Task: estimate the PBE0-D3(BJ)//ωB97X-D3(BJ) result for the gas-phase dissociation GeMe3(NEt2) → GeMe3 + NEt2 (remark: not checked against measurements).
Answer: bond dissociation energy (BDE) at 0 K 3.02 eV

Task: estimate the r2SCAN+rVV10 result for the reaction Mg (adatom) + In (top layer) → Mg (top layer) + In (adatom) (an adatom's exchange into the top layer) on bare InP(110) surface (lateral cell area of 1.47 nm²) (remark: not checked against measurements; its electronic state is in doubt).
Answer: barrier height 0.86 eV, activation energy for the back reaction 1.58 eV and effective energy barrier (largest climb from any state to any later state on the path) 0.86 eV

Task: estimate the scalar-relativistic CCSD(T) result for a free pair of neutral aluminum and iron atoms (lowest electronic state found, relative to the separated-atom limit) (remark: not checked against measurements; less sure, as one determinant describes the pair poorly).
Answer: pair potential V(r) at r = 1.1 Å 35.85 eV, pair potential V(r) at r = 1.2 Å 22.97 eV, pair potential V(r) at r = 1.3 Å 14.99 eV and pair potential V(r) at r = 1.8 Å 1.289 eV

Q: What does HSE give for extra H atom at an interstitial site near the amorphous HfO2/amorphous SiO2 interface (5.5 Å deep in the amorphous HfO2 measured from interface #2, number of bonds: 1 to O for charge +2 e, 3 to Hf for charge -1 e) (remark: one site in one model; this method missed its lab check)?
A: The trap energy ET − EV for the +1/-1 transition, with respect to the a-HfO2 valence band is 3.99 eV, the CTL (+1/-1) depth below the a-HfO2 CBM is 1.57 eV, the trap energy ET − EV for the +1/-1 transition, with respect to the a-SiO2 valence band is 4.54 eV and the CTL (+1/-1) depth below the a-SiO2 CBM is 2.93 eV.

Task: estimate the r2SCAN+rVV10 result for Mg/Ta co-substituted AlN in the layered hexagonal phase, kept flat, with cation-site fractions of 16.7% and 8.33%, respectively (zero external stress, random alloy modelled by one Al36Mg8Ta4N48 SQS).
Answer: average AIM (Bader) charge of Al 2.52 e, average AIM (Bader) charge of Mg 1.71 e, average AIM (Bader) charge of Ta 2.56 e and average AIM (Bader) charge of N -2.39 e

Q: What does rev-vdW-DF2 give for Ti(N(CH3)2)3Cp adsorbed on Si-terminated C49-TiSi2(021) (axes a < c < b) (remark: this method missed its lab check)?
A: The formation energy relative to gas-phase Ti(N(CH3)2)3Cp is -1.23 eV and the E_form using solid Ti and CH4, NH3 and H2 gases as references is 8.14 eV.

Q: What does rev-vdW-DF2 give for CH3CNCH2(a) → CH2CNCH2(a) + H(a) on the Al-terminated (001) face of θ-CuAl2 (remark: not checked against measurements; the surface itself rearranges)?
A: The ΔEr (each adsorbed species calculated separately) is 0.09 eV.

Task: estimate the r2SCAN-D4/SMD//B3LYP-D4 result for the cleavage of the Ga–N bond by H3PO4 in water for the GaCl2(H2O)-NH2 cluster model of GaN (3 added explicit waters, c(etchant) = 1 mol/L, via initial addition of the new group to the metal) (remark: this method missed its lab check; the change with temperature is unreliable; the metal has fewer neighbors than in many solids, so may react far more easily than its film; the metal may hold too few waters; ωB97M-V's barriers on metals are below measured ones).
Answer: log10 k (Eyring, per bond, k in s⁻¹, 80 °C, 1 M etchant) 4.5 and log10 k (Eyring, per bond, k in s⁻¹, 160 °C, 1 M etchant) 4.2

Q: What does HSE06 + Boltzmann transport with a constant mean free path give for tetragonal NaBi (P4/mmm) (r²SCAN geometry) (remark: the same calculation in r2SCAN missed its lab check; without dispersion, so weakly bound layers or chains may lie too far apart; the lattice has imaginary phonons at 295 K in one or more functionals; a component's sign depends on the scattering that is assumed; so anisotropic that a polycrystal's value can lie far from the mean)?
A: The initial slope dρ_H/dB of the ordinary Hall resistivity for B ∥ a at 295 K (negative if electron-like) is 2.67 ×10⁻¹⁰ m³/C, the low-field ordinary Hall coeff. (295 K, B ∥ c, n-type negative) is 0.072 ×10⁻¹⁰ m³/C and the ordinary ⟨RH⟩ (295 K, B → 0, orientation average) is 1.80 ×10⁻¹⁰ m³/C.

Task: estimate the rev-vdW-DF2 result for sulfur incorporated at one Al lattice site 5.3 Å beneath the Al3Ta(110) surface (Al-terminated).
Answer: signed vertical distance of S above the clean slab's top atoms -5.32 angstrom, displacement Δr of S from its nominal lattice site 0.01 angstrom, nearest-neighbor S–Al distance 2.74 angstrom, nearest-neighbor S–Ta distance 2.79 angstrom, AIM atomic charge q_S -1.24 e and maximum atomic displacement d_max in the host 0.09 angstrom

Task: estimate the transition-state theory on r2SCAN+rVV10 result for MoO2Br2 adsorbed on a full inhibitor layer of acetic acid (bound by AcOH → C2H3O* + O* + ½ H2; 3.9 per nm²), less one molecule per cell, on bare Mo(110) (1.54 nm² cell) (remark: not checked against measurements; with estimated vibrations).
Answer: kB T² d ln k_des/dT for molecular desorption at 400 °C 3.00 eV, log10 of the desorption prefactor of the molecularly adsorbed species in s⁻¹ at 400 °C 18.2, log10[k_des,mol (s⁻¹)] at 250 °C -10.7, log10[k_des,mol (s⁻¹)] at 400 °C -4.3 and log10[k_des,mol (s⁻¹)] at 550 °C -0.2

Task: estimate the ωB97M-V//ωB97X-D3(BJ) result for the gas-phase dissociative ionization e⁻ + Ru(EtCp)Me(CO) → Ru(EtCp)Me⁺ + CO + 2 e⁻ (remark: not checked against measurements).
Answer: thermodynamic energy threshold E_thr at 0 K 8.52 eV

Task: estimate the rev-vdW-DF2 result for the dissociation of adsorbed AlH2I into adsorbed AlHI and H on the Al/Ni-terminated NiAl(110) surface (remark: this method missed its lab check).
Answer: forward barrier Ea,fwd, referenced to the adsorbed reactant 0.03 eV and energy of the activated complex relative to the reactant in the gas phase -2.06 eV

Q: What does ωB97M-V/SMD//B3LYP-D4 give for the second transition state in the aqueous cleavage of the Ga-P bond of Ga(OH)2(H2O)-PH2 (a cluster model of GaP) by OH⁻ (6 further explicit waters, etchant at 1 mol/L, hydrolysis; at this point: H transfer)?
A: The IAO atomic charge at the Ga centre is 1.35 e and the intrinsic atomic orbital (IAO) charge of the departing phosphorus is -0.51 e.

Q: What does transition-state theory on HSE06-D3(BJ)//r2SCAN+rVV10 give for the etch step (*Ge)3GeH + HF(g) → (*Ge)3GeF + H2(g) (HF replacing H) on H-terminated Ge(111) (one H per surface Ge atom) (1.25 nm² slab model) (remark: r2SCAN+rVV10 missed its lab check on barriers)?
A: The log10 of the forward rate per vacant site (s⁻¹) from the gas at a reactant partial pressure of 1 Torr and 25 °C is -19.4, the log10 of the forward rate per vacant site (s⁻¹) from the gas at a reactant partial pressure of 1 Torr and 250 °C is -9.5, the log10 of the forward rate per vacant site (s⁻¹) from the gas at a reactant partial pressure of 1 Torr and 600 °C is -4.1 and the log10 of the forward rate constant (s⁻¹) at 25 °C, starting from the adsorbed reactant is -12.6.

Task: estimate the r2SCAN with spin–orbit coupling + Boltzmann transport with a constant mean free path result for beta-LiSn (I4_1/amd) (r²SCAN geometry) (remark: the same calculation in r2SCAN missed its lab check).
Answer: 295 K Hall concentration (unsigned, from the mean Hall coefficient) 1.46 ×10²² cm⁻³ and μH/λ at 295 K (mean free path λ in nm) 2.08 cm² V⁻¹ s⁻¹